MoP2O7 (C2) | Boltzmann equation in r2SCAN+U | off-diagonal share of the phonon thermal conductivity at 300 K (Hubbard-corrected r2SCAN) 3.02 % | r2SCAN+U average phonon linewidth-to-frequency ratio at 300 K 1.7 %